First-principles data

We ran r2SCAN meta-GGA on Al-terminated CsCl-type NiAl(100) under a thin melt-quenched SiC layer (layer loading 44 atoms per square nanometre, mean of 2 model structures, 131 Å² cell in plane) (remark: a learned potential made the layer) and found that its mean Al-C nearest-neighbour distance for bonds between added atoms and the substrate is 2.08 Å, its mean Al-Si nearest-neighbour distance for bonds between added atoms and the substrate is 2.60 Å and its mean Ni-Si nearest-neighbour distance for bonds between added atoms and the substrate is 2.56 Å.